Computed values

formula, case, theory, remark, "initial-state Si 2p binding energy shift due to the defect, for a single atom 4.2 Å from the defect centre [eV]", "initial-state Si 2p binding energy shift due to the defect, for a single atom 4.3 Å from the defect centre [eV]", "initial-state Si 2p binding energy shift due to the defect, for a single atom 4.4 Å from the defect centre [eV]"
SiO2/Si(110), "interstitial H (charge -1; 2.6 Å into the Si from the interface; nearest its centre are H at 0.0 Å, Si at 1.7 Å and Si at 2.4 Å) in a stack", PBEsol on HSE06 geometries, atoms' shifts narrowly missed their lab check; one small model of the interface, -0.34, -0.35, -0.29